Relaxed structures from a DFT study of these cases:
- an O vacancy with added N near the interface of Al2O3 on Ge(001)
- an O vacancy near the interface of Al2O3 on Ge(001)

They can include metastable forms and reference structures, such as a clean host or a free molecule. Learned potentials proposed many of the starting structures, and made any amorphous part.

A periodic cell (Al52Ge96H4NO89, net moment 1 μB), relaxed in r2SCAN:
242
Lattice="11.3521 0 0 0 11.3521 0 0.9681 0.4424 29.8057" pbc="T T T"
O 8.522 8.75 0.085
Ge 5.02 10.576 0.412
Ge 2.064 1.958 0.52
Ge 4.4 4.231 0.478
Ge 7.481 1.426 0.681
Ge 10.596 4.883 0.725
Ge 1.078 6.544 0.809
Ge 7.463 7.447 0.832
Ge 9.88 9.711 0.874
Ge 3.361 0.323 1.888
Ge 5.982 2.94 1.912
Ge 0.303 3.041 1.912
Ge 3.083 5.746 1.949
Ge 5.833 8.806 1.97
Ge 8.855 5.86 2.099
Ge 0.246 8.477 2.069
Ge 8.779 0.071 2.184
Ge 1.761 10.13 3.212
Ge 4.472 7.262 3.326
Ge 10.29 1.562 3.379
Ge 7.346 4.415 3.363
Ge 4.644 1.601 3.494
Ge 1.767 4.314 3.457
Ge 7.339 10.009 3.533
Ge 10.195 7.237 3.619
Ge 0.371 0.145 4.769
Ge 8.81 2.984 4.776
Ge 5.942 5.863 4.772
Ge 3.09 8.692 4.755
Ge 5.992 0.139 4.905
Ge 3.172 2.955 4.897
Ge 0.325 5.754 4.866
Ge 8.778 8.658 4.966
Ge 4.571 4.437 6.247
Ge 10.227 4.367 6.248
Ge 1.708 7.253 6.231
Ge 4.526 10.061 6.234
Ge 10.262 10.117 6.243
Ge 1.743 1.531 6.275
Ge 7.429 1.573 6.265
Ge 7.353 7.209 6.294
Ge 3.15 0.115 7.683
Ge 8.851 0.167 7.685
Ge 0.297 2.962 7.665
Ge 5.99 3.002 7.66
Ge 3.143 5.846 7.657
Ge 8.816 5.793 7.665
Ge 0.286 8.658 7.66
Ge 5.944 8.662 7.671
Ge 4.573 1.558 9.083
Ge 10.256 1.571 9.113
Ge 1.722 4.405 9.075
Ge 7.423 4.384 9.088
Ge 10.218 7.229 9.092
Ge 4.546 7.251 9.088
Ge 1.715 10.065 9.069
Ge 7.392 10.081 9.075
Ge 6.009 0.166 10.524
Ge 3.117 2.951 10.5
Ge 8.825 2.973 10.523
Ge 6.002 5.831 10.453
Ge 11.661 5.822 10.518
Ge 3.11 8.656 10.487
Ge 8.793 8.655 10.512
Ge 11.692 11.501 10.492
Ge 4.583 4.408 11.816
Ge 10.275 4.354 11.933
Ge 7.357 7.224 11.938
Ge 1.711 7.279 11.946
Ge 4.516 10.088 11.867
Ge 10.242 10.115 11.862
Ge 1.713 1.531 11.987
Ge 7.444 1.568 11.979
Ge 3.172 5.782 13.239
Ge 5.962 3.038 13.298
Ge 8.854 5.797 13.307
Ge 5.877 8.672 13.302
Ge 11.63 8.766 13.336
Ge 11.588 2.887 13.45
Ge 3.159 11.453 13.402
Ge 8.948 11.52 13.381
Ge 1.866 4.295 14.648
Ge 7.38 10.086 14.587
Ge 4.665 1.527 14.728
Ge 7.496 4.325 14.746
Ge 4.475 7.206 14.738
Ge 10.222 7.3 14.685
Ge 1.623 10.168 14.892
Ge 10.208 1.55 15.084
Ge 11.795 5.856 15.815
Ge 6.439 0.461 15.967
Ge 6.282 6.053 15.989
Ge 8.58 8.575 16.022
Ge 3.111 2.746 16.153
Ge 2.753 8.357 16.162
Ge 7.884 2.459 16.416
Ge 0.702 0.492 16.651
O 7.474 7.247 16.652
O 1.49 7.057 16.828
H 11.053 5.172 16.977
N 1.814 1.874 17.125
O 6.407 3.141 17.369
O 9.089 9.494 17.384
H 5.93 11.494 17.361
O 3.562 9.124 17.468
O 3.647 3.617 17.619
O 5.8 5.852 17.717
O 8.703 2.291 18.066
O 11.653 10.943 18.072
O 6.458 9.147 18.19
Al 5.228 4.237 18.392
Al 1.807 3.108 18.582
Al 0.975 6.738 18.594
Al 6.587 7.35 18.553
Al 4.767 9.172 18.688
O 1.67 5.076 18.81
Al 7.04 2.402 18.995
O 11.379 3.055 19.029
Al 8.347 9.364 18.993
O 5.776 1.256 19.197
O 1.258 8.305 19.201
O 10.73 6.195 19.337
O 8.125 7.569 19.393
Al 11.683 9.759 19.386
Al 9.852 2.211 19.561
O 5.043 7.673 19.575
O 6.582 3.943 19.724
O 4.357 4.791 19.835
O 10.048 9.15 19.845
O 4.442 10.389 19.926
Al 11.173 4.571 20.057
O 7.695 10.644 20.051
O 2.488 3.013 20.233
Al 6.011 11.281 20.214
Al 2.692 4.915 20.326
Al 9.771 7.423 20.334
O 8.088 1.883 20.364
O 10.24 0.685 20.571
O 9.737 3.741 20.712
O 1.343 10.686 20.698
Al 5.605 4.422 21.137
O 2.939 6.567 21.086
Al 3.082 10.47 21.088
O 1.043 4.96 21.294
Al 4.506 7.484 21.263
Al 8.523 11.653 21.363
Al 8.387 3.109 21.631
Al 11.605 0.429 21.656
O 5.639 6.12 21.708
O 11.153 7.373 21.727
O 8.761 6.962 21.823
Al 2.713 2.384 21.873
Al 1.383 6.607 21.931
O 3.438 0.645 22.019
O 3.502 8.983 22.003
O 6.256 11.522 21.989
O 4.561 3.284 22.066
O 6.236 8.508 22.116
O 0.953 1.885 22.327
Al 7.058 6.972 22.29
O 7.238 4.202 22.351
O 8.793 1.657 22.592
O 8.487 10.327 22.688
Al 4.899 0.599 23.062
Al 10.024 7.093 23.061
Al 6.75 9.859 23.12
O 11.256 10.878 23.161
O 2.566 3.242 23.5
O 1.709 6.702 23.595
Al 4.287 3.453 23.814
Al 3.844 9.061 23.757
O 5.102 10.374 23.87
O 7.383 6.432 23.961
Al 9.746 10.239 23.982
Al 0.887 2.683 24.051
Al 7.1 4.576 24.111
O 10.373 5.776 24.238
O 9.989 8.444 24.187
O 4.822 1.823 24.32
Al 8.853 1.823 24.302
O 10.282 2.884 24.441
O 4.432 7.596 24.391
O 5.294 4.765 24.532
O 7.363 2.753 24.593
O 2.578 10.007 24.64
Al 1.037 10.901 24.559
Al 12.122 5.914 24.727
O 7.13 9.112 24.848
O 9.016 11.556 25.013
O 1.308 1.222 25.055
O 0.866 4.228 25.186
Al 9.927 4.393 25.402
Al 4.898 6.336 25.438
Al 7.641 7.459 25.38
O 11.21 10.056 25.591
O 8.148 4.708 25.687
Al 10.716 8.245 25.947
Al 5.166 1.465 26.061
O 12.013 6.965 26.15
O 6.569 11.725 26.198
Al 7.294 3.237 26.349
Al 6.415 9.966 26.284
O 9.042 7.628 26.421
Al 3.238 10.132 26.364
O 3.717 0.565 26.459
O 6.336 6.878 26.476
O 2.762 3.081 26.655
O 3.769 5.868 26.719
Al 2.117 1.427 26.754
O 5.641 2.978 26.834
Al 8.386 11.67 26.752
O 8.499 2.14 26.94
Al 0.912 3.827 26.962
O 2.753 8.495 26.966
O 4.872 9.59 26.969
O 10.449 4.045 27.058
O 1.69 10.959 27.23
Al 2.145 6.818 27.271
O 7.908 9.951 27.34
Al 11.261 10.563 27.441
O 11.936 2.155 27.494
Al 3.474 4.33 27.605
O 9.979 11.734 27.59
O 10.711 8.896 27.666
Al 10.14 2.267 27.773
O 1.781 5.071 27.872
Al 8.98 8.657 27.953
Al 6.396 6.817 28.281
Al 3.884 8.606 28.433
O 6.247 5.179 28.873
O 8.003 7.448 28.908
H 5.543 10.535 28.864
O 2.613 1.351 28.995
O 2.554 7.314 28.973
Al 2.136 11.03 28.997
O 5.25 7.782 29.078
H 10.976 5.053 29.161
O 11.771 10.789 29.308
O 9.623 2.598 29.443
O 3.962 3.764 29.366
O 3.297 9.909 29.462
O 7.324 0.748 29.661

A periodic cell (Al52Ge96H4NO89, charge +1), relaxed in r2SCAN:
242
Lattice="11.3521 0 0 0 11.3521 0 0.9681 0.4424 29.8057" pbc="T T T"
O 8.526 8.749 0.089
Ge 5.021 10.574 0.401
Ge 2.069 1.956 0.512
Ge 4.404 4.227 0.469
Ge 7.486 1.423 0.674
Ge 10.598 4.877 0.708
Ge 1.079 6.54 0.8
Ge 7.466 7.444 0.826
Ge 9.884 9.709 0.868
Ge 3.364 0.32 1.88
Ge 5.985 2.937 1.907
Ge 0.306 3.04 1.9
Ge 3.087 5.744 1.94
Ge 5.834 8.803 1.96
Ge 8.86 5.854 2.088
Ge 0.253 8.474 2.062
Ge 8.781 0.068 2.181
Ge 1.767 10.128 3.199
Ge 4.474 7.26 3.312
Ge 10.294 1.561 3.366
Ge 1.769 4.313 3.445
Ge 7.352 4.412 3.352
Ge 4.646 1.6 3.485
Ge 7.338 10.007 3.522
Ge 10.197 7.235 3.606
Ge 3.093 8.69 4.745
Ge 0.375 0.142 4.758
Ge 8.816 2.983 4.767
Ge 5.945 5.862 4.76
Ge 5.994 0.138 4.899
Ge 3.174 2.955 4.889
Ge 0.327 5.751 4.857
Ge 8.781 8.656 4.956
Ge 4.576 4.436 6.234
Ge 10.232 4.365 6.238
Ge 1.713 7.251 6.215
Ge 4.529 10.058 6.222
Ge 10.265 10.115 6.229
Ge 1.746 1.529 6.261
Ge 7.435 1.572 6.252
Ge 7.356 7.206 6.279
Ge 3.147 5.846 7.647
Ge 0.291 8.657 7.649
Ge 3.154 0.114 7.673
Ge 8.854 0.164 7.676
Ge 0.303 2.96 7.657
Ge 5.996 3.001 7.65
Ge 8.819 5.791 7.656
Ge 5.947 8.658 7.662
Ge 4.58 1.555 9.066
Ge 10.26 1.569 9.1
Ge 1.731 4.405 9.06
Ge 7.426 4.384 9.076
Ge 4.551 7.248 9.077
Ge 10.223 7.229 9.075
Ge 1.721 10.061 9.054
Ge 7.393 10.078 9.06
Ge 6.007 0.161 10.515
Ge 3.134 2.957 10.489
Ge 8.83 2.971 10.516
Ge 6.007 5.828 10.452
Ge 11.666 5.822 10.504
Ge 3.114 8.655 10.484
Ge 8.796 8.655 10.501
Ge 0.345 11.499 10.483
Ge 4.596 4.406 11.817
Ge 10.252 10.108 11.845
Ge 10.281 4.356 11.914
Ge 7.363 7.226 11.927
Ge 1.719 7.27 11.931
Ge 4.521 10.082 11.862
Ge 1.735 1.526 11.96
Ge 7.442 1.565 11.96
Ge 3.178 5.78 13.242
Ge 5.973 3.028 13.306
Ge 8.868 5.803 13.303
Ge 5.883 8.671 13.309
Ge 11.628 8.755 13.326
Ge 11.61 2.893 13.428
Ge 3.166 11.46 13.404
Ge 8.945 11.512 13.367
Ge 1.87 4.296 14.648
Ge 7.389 10.083 14.59
Ge 4.672 1.521 14.739
Ge 7.52 4.322 14.732
Ge 4.48 7.205 14.734
Ge 10.23 7.299 14.689
Ge 1.621 10.162 14.864
Ge 10.246 1.532 15.021
Ge 11.798 5.851 15.822
Ge 6.432 0.434 15.985
Ge 6.301 6.051 16.002
Ge 8.59 8.576 16.029
Ge 3.118 2.753 16.158
Ge 2.746 8.352 16.178
Ge 7.849 2.451 16.442
O 7.49 7.244 16.643
Ge 0.726 0.491 16.676
O 1.491 7.054 16.832
H 11.054 5.163 16.98
N 1.818 1.88 17.13
O 6.398 3.142 17.366
O 9.088 9.504 17.386
H 5.933 11.509 17.393
O 3.556 9.135 17.468
O 3.65 3.624 17.619
O 5.811 5.854 17.724
O 8.698 2.285 18.065
O 11.657 10.937 18.075
O 6.449 9.139 18.183
Al 5.223 4.245 18.404
Al 1.803 3.118 18.595
Al 0.976 6.736 18.609
Al 6.578 7.354 18.578
Al 4.76 9.174 18.694
O 1.674 5.075 18.812
Al 7.037 2.399 19.01
O 11.374 3.056 19.029
Al 8.353 9.363 19.001
O 5.781 1.241 19.179
O 1.264 8.307 19.196
O 10.729 6.193 19.339
O 8.125 7.571 19.395
Al 11.686 9.756 19.402
Al 9.85 2.209 19.573
O 5.034 7.674 19.581
O 6.571 3.94 19.721
O 4.354 4.798 19.841
O 10.05 9.146 19.846
O 4.438 10.392 19.927
Al 11.167 4.57 20.067
O 7.693 10.642 20.051
O 2.488 3.014 20.237
Al 6.009 11.278 20.218
Al 2.691 4.918 20.338
Al 9.771 7.42 20.343
O 8.086 1.885 20.37
O 10.237 0.681 20.57
O 9.734 3.737 20.717
O 1.341 10.687 20.701
Al 5.605 4.422 21.147
O 2.936 6.569 21.092
Al 3.08 10.473 21.095
O 1.041 4.961 21.297
Al 4.504 7.487 21.276
Al 8.517 11.649 21.372
Al 8.389 3.105 21.646
Al 11.6 0.431 21.662
O 5.641 6.123 21.706
O 11.152 7.372 21.728
O 8.76 6.96 21.825
Al 2.71 2.384 21.879
Al 1.382 6.608 21.94
O 3.438 0.647 22.021
O 3.5 8.986 22.005
O 6.258 11.531 21.987
O 4.558 3.286 22.067
O 6.235 8.51 22.115
O 0.949 1.888 22.326
Al 7.058 6.974 22.295
O 7.234 4.199 22.351
O 8.796 1.652 22.597
O 8.484 10.325 22.693
Al 4.902 0.603 23.064
Al 10.023 7.092 23.066
Al 6.75 9.855 23.129
O 11.253 10.876 23.162
O 2.563 3.243 23.501
O 1.707 6.705 23.602
Al 4.284 3.454 23.818
Al 3.844 9.063 23.759
O 5.103 10.376 23.868
O 7.384 6.431 23.963
Al 9.744 10.238 23.989
Al 0.884 2.684 24.054
Al 7.099 4.575 24.114
O 10.372 5.774 24.24
O 9.988 8.443 24.19
O 4.822 1.825 24.322
Al 8.852 1.822 24.309
O 10.28 2.884 24.444
O 4.436 7.595 24.381
O 5.294 4.766 24.53
O 7.363 2.753 24.598
O 2.577 10.006 24.64
Al 1.035 10.899 24.559
Al 12.121 5.912 24.732
O 7.129 9.111 24.851
O 9.013 11.556 25.019
O 1.305 1.22 25.053
O 0.866 4.227 25.189
Al 9.925 4.394 25.407
Al 4.9 6.339 25.434
Al 7.642 7.459 25.382
O 11.207 10.056 25.591
O 8.146 4.709 25.692
Al 10.719 8.242 25.95
Al 5.162 1.467 26.064
O 12.014 6.962 26.156
O 6.567 11.728 26.203
Al 6.415 9.968 26.287
Al 7.291 3.24 26.354
O 9.044 7.627 26.422
Al 3.238 10.13 26.363
O 3.716 0.561 26.457
O 6.335 6.88 26.476
O 2.765 3.076 26.646
Al 2.116 1.423 26.747
O 3.773 5.866 26.714
O 5.632 2.985 26.836
Al 8.383 11.673 26.758
O 8.495 2.143 26.95
Al 0.917 3.825 26.963
O 2.759 8.491 26.964
O 4.874 9.59 26.975
O 10.452 4.044 27.062
O 1.69 10.955 27.229
Al 2.151 6.813 27.268
O 7.907 9.953 27.344
Al 11.259 10.564 27.438
O 11.939 2.152 27.495
Al 3.489 4.321 27.592
O 9.979 11.736 27.594
O 10.711 8.898 27.668
Al 10.142 2.268 27.773
O 1.793 5.064 27.874
Al 8.98 8.657 27.948
Al 6.397 6.818 28.279
Al 3.889 8.606 28.432
O 6.253 5.177 28.87
O 8.005 7.448 28.906
H 5.538 10.54 28.852
O 2.619 1.347 28.992
O 2.558 7.313 28.97
Al 2.139 11.027 28.993
H 10.972 5.048 29.145
O 5.253 7.78 29.084
O 11.773 10.792 29.309
O 9.632 2.6 29.448
O 3.972 3.756 29.363
O 3.299 9.906 29.466
O 7.327 0.746 29.658

A periodic cell (Al52Ge96H4NO89, net moment 1 μB), relaxed in r2SCAN:
242
Lattice="11.3521 0 0 0 11.3521 0 0.9681 0.4424 29.8057" pbc="T T T"
O 8.512 8.744 0.086
Ge 5.006 10.573 0.41
Ge 2.053 1.947 0.525
Ge 4.392 4.226 0.487
Ge 7.468 1.419 0.69
Ge 10.586 4.883 0.72
Ge 1.071 6.539 0.81
Ge 7.452 7.439 0.827
Ge 9.865 9.7 0.884
Ge 3.352 0.321 1.893
Ge 5.972 2.938 1.918
Ge 0.288 3.038 1.906
Ge 3.072 5.742 1.954
Ge 5.819 8.799 1.961
Ge 8.845 5.857 2.097
Ge 0.236 8.472 2.073
Ge 8.766 0.066 2.19
Ge 1.749 10.13 3.211
Ge 4.459 7.264 3.324
Ge 10.275 1.564 3.377
Ge 7.335 4.418 3.363
Ge 4.631 1.604 3.496
Ge 1.75 4.31 3.455
Ge 7.321 10.005 3.53
Ge 10.181 7.235 3.618
Ge 0.358 0.149 4.767
Ge 8.798 2.988 4.775
Ge 5.93 5.869 4.77
Ge 3.078 8.696 4.754
Ge 5.978 0.141 4.903
Ge 3.158 2.959 4.896
Ge 0.311 5.755 4.863
Ge 8.766 8.661 4.963
Ge 4.553 4.445 6.242
Ge 10.213 4.375 6.246
Ge 1.692 7.26 6.223
Ge 4.511 10.069 6.231
Ge 10.246 10.125 6.239
Ge 1.731 1.536 6.272
Ge 7.412 1.58 6.26
Ge 7.339 7.217 6.291
Ge 3.138 0.124 7.682
Ge 8.836 0.178 7.681
Ge 0.285 2.973 7.657
Ge 5.972 3.01 7.654
Ge 8.802 5.803 7.663
Ge 3.127 5.858 7.651
Ge 0.273 8.668 7.654
Ge 5.932 8.675 7.666
Ge 4.558 1.569 9.082
Ge 10.24 1.589 9.1
Ge 1.707 4.417 9.066
Ge 7.399 4.4 9.077
Ge 10.203 7.245 9.087
Ge 4.528 7.269 9.076
Ge 1.699 10.077 9.065
Ge 7.376 10.097 9.072
Ge 5.979 5.852 10.441
Ge 5.998 0.184 10.53
Ge 11.673 0.169 10.477
Ge 3.103 2.969 10.496
Ge 8.806 2.993 10.505
Ge 11.649 5.837 10.51
Ge 3.101 8.675 10.485
Ge 8.778 8.672 10.508
Ge 4.574 4.426 11.808
Ge 10.237 4.387 11.912
Ge 7.331 7.247 11.923
Ge 1.707 7.289 11.934
Ge 4.503 10.105 11.874
Ge 10.227 10.141 11.851
Ge 1.689 1.55 11.971
Ge 7.438 1.596 11.973
Ge 3.158 5.789 13.24
Ge 5.963 3.071 13.29
Ge 8.814 5.825 13.299
Ge 5.865 8.686 13.314
Ge 11.614 8.777 13.306
Ge 11.548 2.914 13.415
Ge 3.16 11.506 13.395
Ge 8.93 11.538 13.379
Ge 1.788 4.33 14.614
Ge 10.181 7.348 14.65
Ge 7.345 10.135 14.596
Ge 4.612 1.624 14.716
Ge 4.484 7.193 14.742
Ge 7.498 4.343 14.761
Ge 1.663 10.13 14.841
Ge 10.182 1.593 15.074
Ge 11.751 5.91 15.773
Ge 6.381 0.526 15.94
Ge 6.305 6.088 16.015
Ge 8.589 8.655 16.03
Ge 3.106 2.924 16.138
Ge 2.784 8.369 16.131
Ge 7.931 2.434 16.41
Ge 0.763 0.51 16.484
O 7.482 7.331 16.645
O 1.415 7.179 16.717
H 10.997 5.257 16.941
N 1.982 1.774 17.017
O 3.962 4.032 17.146
H 5.898 11.534 17.337
O 6.511 3.162 17.379
O 3.593 9.128 17.445
O 9.145 9.541 17.415
O 5.896 5.912 17.765
O 8.714 2.217 18.076
O 6.476 9.218 18.212
Al 5.291 4.271 18.3
O 11.872 11.464 18.3
Al 0.838 6.95 18.487
Al 6.611 7.416 18.558
O 1.554 5.357 18.702
Al 4.77 9.221 18.688
Al 1.415 1.84 18.783
Al 7.058 2.432 19.007
O 11.359 2.916 18.952
O 1.141 8.551 18.971
Al 8.34 9.425 19.015
O 5.787 1.296 19.21
O 10.675 6.27 19.291
O 8.129 7.637 19.415
Al 11.621 9.957 19.43
Al 9.815 2.207 19.569
O 5.058 7.715 19.57
O 6.567 3.987 19.708
O 4.247 4.583 19.75
Al 11.314 4.575 19.826
O 10.035 9.223 19.9
O 4.42 10.423 19.942
Al 2.677 5.18 20.015
O 2.389 2.161 20.142
O 7.684 10.701 20.071
Al 5.99 11.324 20.232
Al 9.758 7.449 20.337
O 8.103 1.948 20.399
O 10.241 0.668 20.584
O 9.832 3.78 20.639
O 1.316 10.696 20.78
O 2.933 6.682 20.969
Al 5.52 4.373 21.082
O 1.229 4.817 21.116
Al 3.073 10.492 21.137
Al 4.541 7.543 21.271
Al 8.502 0.33 21.398
Al 8.496 3.181 21.639
O 5.601 6.079 21.641
Al 11.569 0.443 21.735
O 11.198 7.242 21.72
O 8.765 6.982 21.832
Al 2.662 2.29 21.866
Al 1.428 6.457 21.9
O 4.547 3.224 22.04
O 3.526 9 22.029
O 6.245 11.516 22.012
O 6.222 8.447 22.125
O 3.41 0.573 22.172
Al 7.05 6.888 22.271
O 0.885 1.89 22.416
O 7.316 4.24 22.358
O 8.849 1.688 22.599
O 8.475 10.329 22.702
Al 4.908 0.57 23.121
Al 10.046 7.053 23.056
Al 6.754 9.812 23.124
O 11.243 10.856 23.206
O 2.565 3.193 23.501
O 1.791 6.491 23.551
Al 4.279 3.422 23.788
Al 3.854 9.056 23.783
O 5.136 10.342 23.918
O 7.364 6.406 23.961
Al 9.733 10.214 24.002
Al 0.895 2.66 24.102
Al 7.106 4.548 24.114
O 10.39 5.746 24.247
O 10.023 8.417 24.172
Al 8.858 1.814 24.317
O 4.836 1.816 24.35
O 4.424 7.576 24.395
O 10.278 2.871 24.494
O 5.29 4.737 24.511
O 7.363 2.736 24.605
Al 1.036 10.884 24.593
Al 12.145 5.862 24.73
O 2.579 9.987 24.665
O 7.154 9.082 24.847
O 9.009 11.543 25.025
O 1.305 1.197 25.105
O 0.876 4.192 25.224
Al 9.924 4.38 25.434
Al 4.899 6.306 25.427
Al 7.642 7.426 25.379
O 11.205 10.031 25.616
O 8.145 4.696 25.701
Al 10.729 8.221 25.946
Al 5.163 1.458 26.089
O 12.047 6.957 26.118
O 6.568 11.713 26.218
Al 6.418 9.951 26.272
Al 7.293 3.223 26.362
O 9.053 7.604 26.409
Al 3.243 10.119 26.384
O 3.72 0.548 26.487
O 6.335 6.852 26.475
O 2.76 3.057 26.693
O 3.775 5.847 26.718
Al 2.117 1.406 26.797
Al 8.383 11.655 26.766
O 5.642 2.973 26.858
O 8.498 2.127 26.957
Al 0.912 3.809 26.998
O 2.763 8.48 26.979
O 4.882 9.57 26.974
O 10.449 4.04 27.09
Al 2.16 6.803 27.272
O 7.912 9.928 27.334
O 1.69 10.933 27.252
O 11.931 2.141 27.534
Al 11.257 10.536 27.46
Al 3.483 4.316 27.615
O 9.977 11.713 27.606
O 10.718 8.859 27.677
Al 10.136 2.251 27.794
O 1.787 5.065 27.884
Al 8.982 8.632 27.944
Al 6.396 6.799 28.279
Al 3.894 8.588 28.444
O 6.237 5.164 28.877
O 8.007 7.427 28.902
H 5.532 10.542 28.857
O 2.614 1.325 29.005
O 2.565 7.296 28.979
Al 2.135 11.003 29.016
O 5.262 7.769 29.087
H 10.963 5.057 29.155
O 11.768 10.768 29.322
O 3.958 3.751 29.378
O 9.616 2.59 29.46
O 3.303 9.888 29.477
O 7.313 0.744 29.664
